DFT results

We ran r2SCAN on r2SCAN+rVV10 geometries on a surface Co atom (bonded to 9 Co, and to C and N of the adsorbate; level with the adsorbate-free surface's top heavy atom) beside the adsorbed product of the step aniline → NHPh* + H* (aniline dissociates at a bond to H) on bare (0001)-oriented cobalt surface (surface coverage 1.19 nm⁻²) (remark: the product may have lower forms) and found that its Bader charge of Co (ground state) is 0.20 e, its Bader charge of Co (with the core hole, counting its charge) is 0.06 e, its local spin moment of Co (ground state) is 1.74 μB and its local spin moment of Co (with the core hole) is 0.36 μB. When a surface Co atom (bonded to 7 Si, and to Zr of the adsorbate; 0.6 Å below the adsorbate-free surface's top heavy atom; one of 3 alike) beside reacted ZrCl4 (split into Cl3Zr (on Co and Si) and Cl (on Co and Si)) on clean Si-Co-Si trilayer-terminated CoSi₂(111) (surface coverage 0.91 nm⁻²) is calculated with r2SCAN on r2SCAN+rVV10 geometries (remark: other products may be lower), the Bader charge of Co (ground state) is -1.09 e, the Bader charge of Co (with the core hole, counting its charge) is -0.80 e and the range of the initial-state Co 2p3/2 shifts over the like atoms (highest less lowest) is 0.07 eV.